Calculated properties

rev-vdW-DF2 run on Si(100)-(2×1), with one H on each dimer atom, band of the bend of SiH bonded to three Si (2 modes per cell) at the reacting site before the step Si-H* + SiMe3(NMe2) → Si-SiMe3* + HNMe2, 1.2 nm² cell (remark: not checked against measurements) finished: infrared band strength per cell for out-of-plane polarisation = 0.2 km/mol